With r²SCAN+rVV10 with HSE06 band edges, we obtain for an O-on-Sb substitution (OSb) in orthorhombic AgIn₂SbTe₂ (Cmc2₁) (Δμ at the growth limit of lowest defect ΔHf) (remark: further charges may be stable) a formation energy with the Fermi level at midgap of 1.66 eV. With r²SCAN with HSE06 band edges, we obtain for a Fe-on-Zr substitution (FeZr) in monoclinic zirconium titanate (P2/c) (Δμ at the growth limit of lowest defect ΔHf) (remark: further charges may be stable) a formation energy with the Fermi level at midgap of 1.35 eV. Calculations on a Cl-on-O substitution (ClO) in alpha-gallium orthophosphate (P3₁21) (6c position, (x, y, z) = (0.13, 0.73, 0.8), growth chemical potentials minimizing the defect's E_form) with r²SCAN with HSE06 band edges yield a formation energy with the Fermi level at midgap of 0.98 eV. Calculations on a S-on-O substitution (S_{O}) in alphaII-vanadium oxyphosphate (2c position, (x, y, z) = (0.25, 0.25, 0.75), growth chemical potentials minimizing the defect's E_form) with r²SCAN+rVV10 with HSE06 band edges yield a formation energy with the Fermi level at midgap of 2.44 eV.